Computed values

Q: What does r2SCAN+rVV10 give for Sn₃Ge₂S₁₀ (space group No. 164) (-2.4% biaxial strain parallel to (0001), zero out-of-plane strain)?
A: The ΔE vs. the undeformed cell is 15.22 meV atom⁻¹ and the average of the two in-plane principal stresses (tension taken as positive) is -4.944 GPa.

Task: estimate the r2SCAN result for KNa₂ZnH₅ (space group No. 71) (-1.5% equibiaxial strain in (001)).
Answer: ΔE vs. the undeformed cell 1.359 meV atom⁻¹ and average of the two in-plane principal stresses (tension taken as positive) -1.162 GPa